YScIn<sub>2</sub>N<sub>4</sub> (space group No. 123) / DFT (LDA) / volume per atom 12.6 Å³ per atom
3R-MoS2 (space group R3m), -1.6% biaxial strain in the (0001) plane / CHGNet 0.3.0+D3(BJ) (machine-learned potential) / E<sub>strain</sub> 6.903 meV per atom / average in-plane stress (tensile positive) -3.748 GPa